Calculations on tetragonal CaIn2Sc (P4/mmm, #123) with r2SCAN yield a Ca 3d partial density of states at the Fermi level per eV per Ca atom of 0.29, a Sc 3d partial density of states at the Fermi level per eV per Sc atom of 0.95, an In 5s partial density of states at the Fermi level per eV per In atom of 0.035 and an In 5p partial density of states at the Fermi level per eV per In atom of 0.29.

With r²SCAN+rVV10, we obtain for monoclinic K2Np2PuSe6 (C2/m, #12) a Np 6d partial density of states at the Fermi level per eV per Np atom of 0.055, a Np 5f partial density of states at the Fermi level per eV per Np atom of 0.51, a Pu 6d partial density of states at the Fermi level per eV per Pu atom of 0.039, a Pu 5f partial density of states at the Fermi level per eV per Pu atom of 1.05 and a Se 4p partial density of states at the Fermi level per eV per Se atom of 0.081.

With r2SCAN, we obtain for orthorhombic AsMgPd14 (Amm2, #38) a Pd 4d partial density of states at the Fermi level per eV per Pd atom of 1.12, an As 4s partial density of states at the Fermi level per eV per As atom of 0.088 and an As 4p partial density of states at the Fermi level per eV per As atom of 0.29.

Calculations on tetragonal Ba8Pd5Pt (I-4, #82) with r2SCAN yield a Ba 5d partial density of states at the Fermi level per eV per Ba atom of 0.49, a Pd 4d partial density of states at the Fermi level per eV per Pd atom of 0.046 and a Pt 5d partial density of states at the Fermi level per eV per Pt atom of 0.053.

Calculations on monoclinic Si4Y5 (P2_1/c, #14) with r2SCAN yield an Y 4d partial density of states at the Fermi level per eV per Y atom of 0.85 and a Si 3p partial density of states at the Fermi level per eV per Si atom of 0.17.

Calculations on orthorhombic CuLa2S5Sn (Cmc2_1, #36) with r2SCAN yield a La 5d partial density of states at the Fermi level per eV per La atom of 0.11, a La 4f partial density of states at the Fermi level per eV per La atom of 0.053, a Cu 3d partial density of states at the Fermi level per eV per Cu atom of 0.19, a Sn 5s partial density of states at the Fermi level per eV per Sn atom of 0.66, a Sn 5p partial density of states at the Fermi level per eV per Sn atom of 0.051 and a S 3p partial density of states at the Fermi level per eV per S atom of 0.24.

With r²SCAN+rVV10, we obtain for rhombohedral La6ScTe8 (R-3, #148) a La 5d partial density of states at the Fermi level per eV per La atom of 0.61, a La 4f partial density of states at the Fermi level per eV per La atom of 0.11, a Sc 3d partial density of states at the Fermi level per eV per Sc atom of 0.96, a Te 5s partial density of states at the Fermi level per eV per Te atom of 0.005 and a Te 5p partial density of states at the Fermi level per eV per Te atom of 0.042.

Calculations on orthorhombic PtTa8 (Fmmm, #69) with r2SCAN yield a Ta 5d partial density of states at the Fermi level per eV per Ta atom of 0.76 and a Pt 5d partial density of states at the Fermi level per eV per Pt atom of 0.30.

Calculations on triclinic Ge11P3Si18 (P1, #1) with r2SCAN yield a Ge 4s partial density of states at the Fermi level per eV per Ge atom of 0.072, a Ge 4p partial density of states at the Fermi level per eV per Ge atom of 0.11, a Si 3p partial density of states at the Fermi level per eV per Si atom of 0.13 and a P 3p partial density of states at the Fermi level per eV per P atom of 0.13.

With r2SCAN, we obtain for tetragonal Hf3Pd2Ru (P4/mmm, #123) a Hf 5d partial density of states at the Fermi level per eV per Hf atom of 0.68, a Ru 4d partial density of states at the Fermi level per eV per Ru atom of 0.30 and a Pd 4d partial density of states at the Fermi level per eV per Pd atom of 0.21.

Calculations on FeRhPd (I4mm) with r2SCAN yield a Fe 3d partial density of states at the Fermi level per eV per Fe atom of 0.45, a Rh 4d partial density of states at the Fermi level per eV per Rh atom of 0.63 and a Pd 4d partial density of states at the Fermi level per eV per Pd atom of 0.30.

With r2SCAN, we obtain for monoclinic C3Ge3Nb2Ti4 (C2/c, #15) a Ti 3d partial density of states at the Fermi level per eV per Ti atom of 0.64, a Nb 4d partial density of states at the Fermi level per eV per Nb atom of 0.66, a Ge 4s partial density of states at the Fermi level per eV per Ge atom of 0.020, a Ge 4p partial density of states at the Fermi level per eV per Ge atom of 0.22 and a C 2p partial density of states at the Fermi level per eV per C atom of 0.060.

With r2SCAN, we obtain for Sr2Au3In4Sn (P-4m2) a Sr 4d partial density of states at the Fermi level per eV per Sr atom of 0.41, an Au 5d partial density of states at the Fermi level per eV per Au atom of 0.082, an In 5s partial density of states at the Fermi level per eV per In atom of 0.053, an In 5p partial density of states at the Fermi level per eV per In atom of 0.46, a Sn 5s partial density of states at the Fermi level per eV per Sn atom of 0.069 and a Sn 5p partial density of states at the Fermi level per eV per Sn atom of 0.30.

Calculations on orthorhombic Ca3Si4Zn4 (Immm, #71) with r2SCAN yield a Ca 3d partial density of states at the Fermi level per eV per Ca atom of 0.33, a Zn 3d partial density of states at the Fermi level per eV per Zn atom of 0.009 and a Si 3p partial density of states at the Fermi level per eV per Si atom of 0.21.

With r²SCAN+rVV10, we obtain for B1 LaTe a La 5d partial density of states at the Fermi level per eV per La atom of 0.97, a La 4f partial density of states at the Fermi level per eV per La atom of 0.25, a Te 5s partial density of states at the Fermi level per eV per Te atom of 0.005 and a Te 5p partial density of states at the Fermi level per eV per Te atom of 0.074.

Calculations on Cu2InSe3 (Cc) with r2SCAN yield a Cu 3d partial density of states at the Fermi level per eV per Cu atom of 0.56, an In 5s partial density of states at the Fermi level per eV per In atom of 0.013, an In 5p partial density of states at the Fermi level per eV per In atom of 0.050 and a Se 4p partial density of states at the Fermi level per eV per Se atom of 0.51.

Calculations on cubic Co6SnY12 (Im-3, #204) with r2SCAN yield an Y 4d partial density of states at the Fermi level per eV per Y atom of 0.50, a Co 3d partial density of states at the Fermi level per eV per Co atom of 0.45, a Sn 5s partial density of states at the Fermi level per eV per Sn atom of 0.004 and a Sn 5p partial density of states at the Fermi level per eV per Sn atom of 0.094.

With r2SCAN, we obtain for tetragonal Al5Ni4Zn (P4/mmm, #123) a Ni 3d partial density of states at the Fermi level per eV per Ni atom of 0.34, a Zn 3d partial density of states at the Fermi level per eV per Zn atom of 0.011 and an Al 3p partial density of states at the Fermi level per eV per Al atom of 0.20.

With r2SCAN, we obtain for La2Pt3AlGe4 (P-4m2) a La 5d partial density of states at the Fermi level per eV per La atom of 0.43, a La 4f partial density of states at the Fermi level per eV per La atom of 0.092, a Pt 5d partial density of states at the Fermi level per eV per Pt atom of 0.20, an Al 3p partial density of states at the Fermi level per eV per Al atom of 0.13, a Ge 4s partial density of states at the Fermi level per eV per Ge atom of 0.052 and a Ge 4p partial density of states at the Fermi level per eV per Ge atom of 0.26.

Calculations on monoclinic Na3NpS6Ti2 (C2/m, #12) with r2SCAN yield a Np 6d partial density of states at the Fermi level per eV per Np atom of 0.19, a Np 5f partial density of states at the Fermi level per eV per Np atom of 0.39, a Ti 3d partial density of states at the Fermi level per eV per Ti atom of 2.02 and a S 3p partial density of states at the Fermi level per eV per S atom of 0.095.

With r2SCAN, we obtain for tetragonal As2BaNbRh (I-4m2, #119) a Ba 5d partial density of states at the Fermi level per eV per Ba atom of 0.22, a Nb 4d partial density of states at the Fermi level per eV per Nb atom of 1.28, a Rh 4d partial density of states at the Fermi level per eV per Rh atom of 0.81, an As 4s partial density of states at the Fermi level per eV per As atom of 0.013 and an As 4p partial density of states at the Fermi level per eV per As atom of 0.19.

With r2SCAN, we obtain for hexagonal AlSc5Sn3 (P6_3/mcm, #193) a Sc 3d partial density of states at the Fermi level per eV per Sc atom of 1.17, an Al 3p partial density of states at the Fermi level per eV per Al atom of 0.65, a Sn 5s partial density of states at the Fermi level per eV per Sn atom of 0.018 and a Sn 5p partial density of states at the Fermi level per eV per Sn atom of 0.23.

With r²SCAN+U, we obtain for monoclinic LiO13V6 (C2/m, #12) a V 3d partial density of states at the Fermi level per eV per V atom of 0.23 and an O 2p partial density of states at the Fermi level per eV per O atom of 0.034.

Calculations on tetragonal Pd6SbTe2 (I4mm, #107) with r2SCAN yield a Pd 4d partial density of states at the Fermi level per eV per Pd atom of 0.34, a Sb 5s partial density of states at the Fermi level per eV per Sb atom of 0.051, a Sb 5p partial density of states at the Fermi level per eV per Sb atom of 0.53, a Te 5s partial density of states at the Fermi level per eV per Te atom of 0.025 and a Te 5p partial density of states at the Fermi level per eV per Te atom of 0.54.

With r2SCAN, we obtain for cubic HfSc7 (Fm-3m, #225) a Sc 3d partial density of states at the Fermi level per eV per Sc atom of 1.26 and a Hf 5d partial density of states at the Fermi level per eV per Hf atom of 1.59.

With r2SCAN, we obtain for Mg2Au4GaSn (R-3m) an Au 5d partial density of states at the Fermi level per eV per Au atom of 0.060, a Ga 4s partial density of states at the Fermi level per eV per Ga atom of 0.17, a Ga 4p partial density of states at the Fermi level per eV per Ga atom of 0.32, a Sn 5s partial density of states at the Fermi level per eV per Sn atom of 0.069 and a Sn 5p partial density of states at the Fermi level per eV per Sn atom of 0.39.

Calculations on tetragonal Au3Ba2SbSn4 (P-4m2, #115) with r2SCAN yield a Ba 5d partial density of states at the Fermi level per eV per Ba atom of 0.28, an Au 5d partial density of states at the Fermi level per eV per Au atom of 0.082, a Sn 5s partial density of states at the Fermi level per eV per Sn atom of 0.052, a Sn 5p partial density of states at the Fermi level per eV per Sn atom of 0.40, a Sb 5s partial density of states at the Fermi level per eV per Sb atom of 0.060 and a Sb 5p partial density of states at the Fermi level per eV per Sb atom of 0.28.

With r2SCAN, we obtain for Sc4GaSbN (Cmcm) a Sc 3d partial density of states at the Fermi level per eV per Sc atom of 0.86, a Ga 4s partial density of states at the Fermi level per eV per Ga atom of 0.013, a Ga 4p partial density of states at the Fermi level per eV per Ga atom of 0.18, a Sb 5s partial density of states at the Fermi level per eV per Sb atom of 0.008, a Sb 5p partial density of states at the Fermi level per eV per Sb atom of 0.056 and a N 2p partial density of states at the Fermi level per eV per N atom of 0.039.

Calculations on hexagonal Am (P6_3/mmc, #194) with r2SCAN yield an Am 6d partial density of states at the Fermi level per eV per Am atom of 0.61 and an Am 5f partial density of states at the Fermi level per eV per Am atom of 0.33.

With r2SCAN, we obtain for orthorhombic IrMn2 (Pnma, #62) a Mn 3d partial density of states at the Fermi level per eV per Mn atom of 0.31 and an Ir 5d partial density of states at the Fermi level per eV per Ir atom of 0.49.

Calculations on orthorhombic MgSb2Zr (Imm2, #44) with r²SCAN+rVV10 yield a Zr 4d partial density of states at the Fermi level per eV per Zr atom of 0.43, a Sb 5s partial density of states at the Fermi level per eV per Sb atom of 0.005 and a Sb 5p partial density of states at the Fermi level per eV per Sb atom of 0.18.

Calculations on cubic BiLaRh4 (F-43m, #216) with r2SCAN yield a La 5d partial density of states at the Fermi level per eV per La atom of 0.13, a La 4f partial density of states at the Fermi level per eV per La atom of 0.053, a Rh 4d partial density of states at the Fermi level per eV per Rh atom of 0.54, a Bi 6s partial density of states at the Fermi level per eV per Bi atom of 0.027 and a Bi 6p partial density of states at the Fermi level per eV per Bi atom of 0.17.